Calculated properties

| formula | symmetry | system | method | remark | net magnetization [Bohr magnetons per atom] | lab value |
|---|---|---|---|---|---|---|
| MnFeNi4Ga2 | P4/mmm | uniaxial [001] strain of +1% | HISS | doubtful: it relaxed to a cell whose proportions differ from the given one's by over 8% | 1.2 | - |
| Mg3HfTi2Pt6 | Cmmm | - | r2SCAN+rVV10 | - | 0.1 | - |
| Cs2KVBr6 | Fm-3m | - | PBEsol | - | 0.2 | - |
| VPd5Si | P4/mmm | using the TiPd5Si cell parameters | r2SCAN | - | 0.2 | - |
| CrRh | Pm-3m | - | r2SCAN | - | 1.6 | - |
| TiFe2Al | P4/mmm | under biaxial strain of -2.25% in the (100) plane, other dimensions fixed | PBEsol | - | 0.1 | unstrained TiFe2Al (phase not stated): saturation moment per atom = 0.0275 μB (4.2 K) |
| GdCuOSe | P4/nmm | - | TASK | - | 1.8 | - |
| MnRhCoSi | F-43m | -2% (001) biaxial strain | TM | - | 1.2 | - |
| Rh3NiGa2 | P-3m1 | uniaxial [1-100] strain of -3% | r2SCAN | - | 0.3 | - |
| Fe4PtNi | Cmmm | +1.6% (001) biaxial strain | WC | - | 1.8 | - |
| Sr3HfMn2O9 | P-3m1 | - | rSCAN | - | 0.0 | - |
| HgMnSeTe | P3m1 | - | PBEsol+SOC | - | 1.2 | - |
| BaNiO2 | P3121 | ↑↑↓ spin order | PBEsol+U | - | 0.2 | - |
| Co3Au3Sn2 | Pm | [010] axis strained by +2%, remaining dimensions unchanged | HSE12s | - | 0.0 | - |
| TiCo3 | Fm-3m | - | TPSS | - | 1.0 | - |
| Ni2Cu3 | Immm | under biaxial strain of +2% in the (100) plane, other dimensions fixed | HISS | doubtful: the cells may be in different spin or electronic states, so their differences needn't come from the stated change | 0.4 | - |
| Cs2CaMn2Te4 | C2/m | using the Cs2CaCd2Te4 cell parameters | r2SCAN | - | 1.1 | - |
| Mn2NiIn3 | P4/mmm | +2% (110) biaxial strain | r2SCAN | - | 1.1 | - |
| L12 PtCo3 | - | -1.6% (110) biaxial strain | TM | - | 1.4 | - |
| SrAu3Ni2 | P6/mmm | - | AM05 | - | 0.0 | - |
| NiVO4 | P2/c | at 3 GPa | WC | - | 0.2 | - |
| Fe6CN2 | P-31m | at 15 GPa | PBEsol+SOC | - | 0.8 | - |
| Ir4NiCu5 | P3m1 | - | r2SCAN | - | 0.1 | - |
| NiBi2O6 | P42/mnm | AFM stacking of FM (001) layers | WC | - | 0.0 | - |